Calculated properties

Formula, Space group, System, Method, Energy of formation [eV/atom]
Mn12BP23, P1, -, r2SCAN meta-GGA, -0.3
Ca16Ir, Im-3m, -, r2SCAN meta-GGA, -0.1
Sr3Zr4N7, P2_1/m, -, r2SCAN meta-GGA, -1.6
Y3AlO6, Cmc2_1, -, HSE06 hybrid DFT, -3.6
Li2PtAl2, P-3m1, -, r2SCAN meta-GGA, -0.5
CaLaTh2N4, P2/m, -, r2SCAN meta-GGA, -1.6
LiTiCoGe, F-43m, -, r2SCAN meta-GGA, -0.5
Mn2Co6Al7Pb, P4/nmm, -, r2SCAN meta-GGA, -0.4
Ti3W2N6, Cmmm, -, r2SCAN meta-GGA, -1.2
Zr10Te11, P3m1, no spin, r2SCAN meta-GGA, -1.0
CoAl3O6, R-3, -, r2SCAN meta-GGA, -2.8
Pd4Ag5, I4/mmm, -, r2SCAN meta-GGA, -0.1
LiInN, P63/mmc, -, r2SCAN meta-GGA, -0.4
Al7TiV7BO28, P1, -, r2SCANh, -2.9
LaOs3IrAs12, R-3, -, r2SCAN meta-GGA, -0.5
Cs2RbCuF6, Fm-3m, -, r2SCAN+U, -2.6
AgMg3Pd(PO4)3, C2/c, -, r2SCAN+rVV10, -2.4
BaLa12Sn2TcO24, R-3, -, r2SCAN meta-GGA, -3.2
Yb3SiO, Pnma, -, r2SCAN+rVV10, -1.7
AuTaO3, C2/m, -, r2SCAN meta-GGA, -2.1
HgW2Se2S2, R-3m, -, r2SCAN meta-GGA, -0.6
ScZr11N16, Cm, -, r2SCAN meta-GGA, -1.7
LaNdO3, R3c, -, r2SCAN meta-GGA, -3.6
La2SbTe, R-3m, -, DFT-LDA, -1.5